First-principles data

Al8N2P4SbAs [Fmm2] was studied in DFT (r2SCAN), where its energy of mixing from Al4NP2Sb and Al4NP2As in the Pmm2 structure equals 5.684 meV/atom.